First-principles data

[r²SCAN] CdMg4Te5 (space group #156): D_calc = 4.13 g/cm3, energy relative to competing phases = 1 meV atom⁻¹, cohesive energy per atom = 2.89 eV/atom
[r²SCAN+rVV10] Zn2TaN3 (space group Cmc21): D_calc = 7.83 g/cm3, energy relative to competing phases = -99 meV atom⁻¹, cohesive energy per atom = 5.04 eV/atom
[r²SCAN+rVV10] IrBaAs2 (space group #63): D_calc = 8.79 g/cm3, energy relative to competing phases = 37 meV atom⁻¹, cohesive energy per atom = 4.84 eV/atom, electronic density of states at the Fermi level N(EF) = 0.36 per eV per atom
[r²SCAN+rVV10] TiNiTe2 (space group #53): D_calc = 6.62 g/cm3, energy relative to competing phases = -29 meV atom⁻¹, cohesive energy per atom = 4.38 eV/atom, electronic density of states at the Fermi level N(EF) = 0.23 per eV per atom
[GGA-PBEsol] Cr3Si4 (space group #139): D_calc = 5.49 g/cm3, energy relative to competing phases = 210 meV atom⁻¹, electronic density of states at the Fermi level N(EF) = 0.86 per eV per atom
[r²SCAN+rVV10] CdPt2Sb (space group #225): D_calc = 14.41 g/cm3, energy relative to competing phases = 209 meV atom⁻¹, cohesive energy per atom = 4.26 eV/atom, electronic density of states at the Fermi level N(EF) = 0.25 per eV per atom
[r²SCAN] Hf15SrGe16 (space group #8), no spin: D_calc = 10.94 g/cm3, cohesive energy per atom = 5.61 eV/atom, electronic density of states at the Fermi level N(EF) = 0.311 per eV per atom
[r²SCAN] Ag2CdSiTe2S2 (space group C2): D_calc = 5.32 g/cm3, energy relative to competing phases = 91 meV atom⁻¹, cohesive energy per atom = 3.11 eV/atom
[GGA-PBEsol] AuHf4C2N (space group #166): D_calc = 14.16 g/cm3, energy relative to competing phases = 35 meV atom⁻¹, electronic density of states at the Fermi level N(EF) = 0.43 per eV per atom
[r²SCAN] Ru2SiB2 (space group I4/mmm): D_calc = 8.10 g/cm3, energy relative to competing phases = -6 meV atom⁻¹, cohesive energy per atom = 6.37 eV/atom, electronic density of states at the Fermi level N(EF) = 0.17 per eV per atom
[r²SCAN] Rb2WF6 (space group P-3m1): D_calc = 5.20 g/cm3, energy relative to competing phases = 30 meV atom⁻¹, cohesive energy per atom = 4.54 eV/atom
[r²SCAN+rVV10] anti-Ruddlesden-Popper Bi2Ba4O: D_calc = 6.33 g/cm3, cohesive energy per atom = 4.13 eV/atom